First-principles data

| compound | space group | theory | remark | intrinsic carrier concentration at 300 K [cm^-3] | intrinsic carrier concentration at 600 K [cm^-3] | intrinsic carrier concentration at 900 K [cm^-3] |
|---|---|---|---|---|---|---|
| TaO₂ | I4₁/a | r²SCAN + spin-orbit coupling | The undoped crystal's own electrons and holes change the coefficient by 10 μV/K or more up to 10¹⁸ per cm³ at 300 K, up to 10²⁰ at 600 K and up to 10²⁰ at 900 K, and the second set's often at heavier doping and lower temperature too. Those values, of which some even have their sign reversed, hang on the gap, and on giving electrons and holes the same relaxation time. r2SCAN usually makes a gap too narrow. HSE06 gives these bands a gap of 1.07 eV | 4.8e+16 | 6.3e+18 | 4.3e+19 |
| RhAsO4 | I41md | r²SCAN + spin-orbit coupling | The undoped crystal's own electrons and holes change the coefficient by 10 μV/K or more up to 10¹⁹ per cm³ at 300 K, up to 10²⁰ at 600 K and up to 10²¹ at 900 K, and the second set's often at heavier doping and lower temperature too. Those values, of which some even have their sign reversed, hang on the gap, and on giving electrons and holes the same relaxation time. r2SCAN usually makes a gap too narrow. HSE06 gives these bands a gap of 1.50 eV | 4.2e+17 | 1.6e+19 | 6.9e+19 |